First-principles data

When the (001) surface of CuZrF6 (C2/m) (12.4 Å film) is calculated with r²SCAN, the E_vac − E_VBM is 8.0 eV. When the (010) orthorhombic Ga3NAsSb surface (Imm2) (5.9-Å-thick slab) is calculated with r²SCAN, the specific surface energy is 0.5 J/m².